DFT results

Task: estimate the DFT (PBEsol) result for Cu₄Zn₅ (space group I4/mmm).
Answer: enthalpy of formation -0.1 eV/atom

Task: estimate the HSE06 hybrid DFT result for CuPtNiGa (space group P4/nmm).
Answer: enthalpy of formation -0.3 eV/atom

Task: estimate the DFT-LDA result for Nb₂VSiGe₅ (space group C2) (remark: doubtful: it includes the strain energy of another functional's geometry).
Answer: enthalpy of formation -0.4 eV/atom

Task: estimate the DFT (PBEsol) result for CdSnBi₂ (space group Fm-3m).
Answer: enthalpy of formation 0.1 eV/atom

Q: What does HSE06 hybrid DFT give for Sr₂LiAgIn₄Si₂ (space group Amm2)?
A: The enthalpy of formation is -0.3 eV/atom.

Q: What does r²SCAN-L give for Ca3RuS6 (space group R-3c) (remark: doubtful: it includes the strain energy of another functional's geometry)?
A: The enthalpy of formation is -1.3 eV/atom.

Q: What does BEEF-vdW give for RhNiAgRu₃ (space group Amm2)?
A: The enthalpy of formation is 0.5 eV/atom.

Task: estimate the SCAN result for Ba₈InN₄ (space group R-3m) (remark: doubtful: it includes the strain energy of another functional's geometry).
Answer: enthalpy of formation -0.6 eV/atom

Q: What does LAK give for YLuH2O2S2 (space group Pm) (remark: doubtful: it includes the strain energy of another functional's geometry)?
A: The enthalpy of formation is -2.3 eV/atom.

Task: estimate the DFT (PBEsol) result for Ta₈BP₃ (space group P422).
Answer: enthalpy of formation -0.7 eV/atom

Task: estimate the DFT (PBEsol) result for Ti2Ge (space group I4/mcm).
Answer: enthalpy of formation -0.6 eV/atom

Task: estimate the HSE06 hybrid DFT result for TlNbO₄ (space group P2/c).
Answer: enthalpy of formation -1.9 eV/atom

Q: What does DFT-LDA give for Nb₄Mn₄Ni₄Al₃Ga (space group P-43m)?
A: The enthalpy of formation is -0.3 eV/atom.

Q: What does PET-OMat-S (machine-learned potential) give for TiCo₇ (space group P-6m2)?
A: The enthalpy of formation is -0.1 eV/atom.

Q: What does DFT (PBEsol) give for ZrScFe₇ (space group Cm)?
A: The enthalpy of formation is -0.2 eV/atom.

Q: What does r²SCAN+D3(BJ) give for In₄Se₃S (space group P3m1)?
A: The enthalpy of formation is -0.7 eV/atom.

Q: What does HSE06 hybrid DFT give for SnSi₇C₃Ge₅ (space group R3m) (remark: doubtful: it includes the strain energy of another functional's geometry)?
A: The enthalpy of formation is 0.4 eV/atom.

Task: estimate the DFT (PBEsol) result for Co₆Pd₂FeNi (space group Amm2).
Answer: enthalpy of formation 0.1 eV/atom

Q: What does DFT (PBEsol) give for VNi₅ (space group F-43m)?
A: The enthalpy of formation is 0.0 eV/atom.

Q: What does rev-vdW-DF2 give for VSnSe4 (space group C2/m)?
A: The enthalpy of formation is -0.5 eV/atom.

Task: estimate the PET-OMAD-S (machine-learned potential) result for Cu₂SiSe₃ (space group Cmc2₁).
Answer: enthalpy of formation -0.3 eV/atom

Q: What does optB88-vdW give for ReSSe (space group P6₃mc) (remark: doubtful: it includes the strain energy of another functional's geometry)?
A: The enthalpy of formation is -0.3 eV/atom.

Q: What does rMS-RPBEl give for FeAu₈ (space group I4/mmm) (remark: doubtful: it includes the strain energy of another functional's geometry)?
A: The enthalpy of formation is 0.0 eV/atom.

Task: estimate the DFT (PBEsol) result for MgAg₂MnO₄ (space group P2/m).
Answer: enthalpy of formation -1.4 eV/atom

Q: What does HSE06 hybrid DFT give for Co₄Pt₅Cd (space group P4/mmm) (remark: doubtful: it includes the strain energy of another functional's geometry)?
A: The enthalpy of formation is -0.4 eV/atom.

Task: estimate the mBEEF result for Ca4Zn2As2BiSb (space group Cm) (remark: doubtful: it includes the strain energy of another functional's geometry).
Answer: enthalpy of formation -0.9 eV/atom

Q: What does DFT (PBEsol) give for PbMg₄Se₂Te₃ (space group I-4m2)?
A: The enthalpy of formation is -0.8 eV/atom.

Task: estimate the vdW-DF-cx result for K2Au4AsP (space group C2) (C2 order) (remark: doubtful: it includes the strain energy of another functional's geometry).
Answer: enthalpy of formation -0.1 eV/atom

Task: estimate the HSE06 hybrid DFT result for Rb₂CaSnTe₄ (space group I-42m).
Answer: enthalpy of formation -1.0 eV/atom

Q: What does MACE-MPA-0 (machine-learned potential) give for ZrCuGe (space group P4/nmm)?
A: The enthalpy of formation is -0.6 eV/atom.

Task: estimate the HSE06 hybrid DFT result for Rb2Sc2Bi2S (space group I4/mmm) (remark: doubtful: it includes the strain energy of another functional's geometry).
Answer: enthalpy of formation -1.1 eV/atom

Q: What does HSE06 hybrid DFT give for NaSeO2F (space group P21/m)?
A: The enthalpy of formation is -1.5 eV/atom.